{"compound": "NaV3O6(SO4)2", "space_group": "R32", "method": "DFT-r2SCAN", "calculated energy band gap [eV]": 2.25}
{"compound": "CrInTe3", "space_group": "P2_1/m", "method": "DFT-HSE06", "calculated energy band gap [eV]": 0.00}
{"compound": "CeKPo2", "space_group": "R-3m", "method": "r2SCAN+rVV10", "calculated energy band gap [eV]": 1.02}
{"compound": "MoScNa2O4", "space_group": "P2/m", "method": "DFT-HSE06", "calculated energy band gap [eV]": 3.25}
{"compound": "Y2TlCsS4", "space_group": "P-6m2", "method": "r2SCAN+rVV10", "calculated energy band gap [eV]": 2.12}
{"compound": "OsCd2H6", "space_group": "Fm-3m", "method": "DFT-HSE06", "calculated energy band gap [eV]": 3.66}
{"compound": "Pd8CuZn2", "space_group": "C2/m", "method": "DFT-r2SCAN", "calculated energy band gap [eV]": 0.00}
{"compound": "IrFrO3", "space_group": "P6_3/mmc", "method": "DFT-HSE06", "calculated energy band gap [eV]": 0.00}
{"compound": "Ba3P2Se8", "space_group": "P2_1/c", "method": "DFT-HSE06", "calculated energy band gap [eV]": 2.04}
{"compound": "Pa2NpO6", "space_group": "P-3m1", "method": "DFT-HSE06", "calculated energy band gap [eV]": 0.17}
{"compound": "Sn2O(CN2)", "space_group": "Pccn", "method": "DFT-HSE06", "calculated energy band gap [eV]": 1.99}
{"compound": "C17H14O3S", "space_group": "P-1", "method": "DFT-HSE06", "calculated energy band gap [eV]": 3.80}
{"compound": "C6H16Cl2N12O", "space_group": "Cmc2_1", "method": "DFT-HSE06", "calculated energy band gap [eV]": 5.64}
{"compound": "RhHgRbCl6", "space_group": "P312", "method": "DFT-HSE06", "calculated energy band gap [eV]": 3.60}
{"compound": "AuSn4", "space_group": "I41/a", "method": "DFT-r2SCAN", "calculated energy band gap [eV]": 0.00}
{"compound": "TiU4O4Se4", "space_group": "C2/m", "method": "DFT-HSE06", "calculated energy band gap [eV]": 0.17}
{"compound": "Fr2YCuCl6", "space_group": "Fm-3m", "method": "DFT-HSE06", "calculated energy band gap [eV]": 4.45}
{"compound": "FeNa4O3", "space_group": "Cc", "method": "DFT-HSE06", "calculated energy band gap [eV]": 2.57}
{"compound": "KNbWO6", "space_group": "Ima2", "method": "DFT-HSE06", "calculated energy band gap [eV]": 4.67}
{"compound": "Nb4Ba4O11", "space_group": "Cmmm", "method": "DFT-HSE06", "calculated energy band gap [eV]": 0.00}
{"compound": "DySm3O6", "space_group": "R-3", "method": "DFT-r2SCAN", "remark": "4f levels left out", "calculated energy band gap [eV]": 4.50}
{"compound": "KNF5", "space_group": "C2/m", "method": "DFT-HSE06", "calculated energy band gap [eV]": 4.40}
{"compound": "VTl2RbCl6", "space_group": "R-3", "method": "DFT-HSE06", "calculated energy band gap [eV]": 2.81}
{"compound": "MoSnO4", "space_group": "Cmmm", "method": "DFT-r2SCAN", "calculated energy band gap [eV]": 0.00}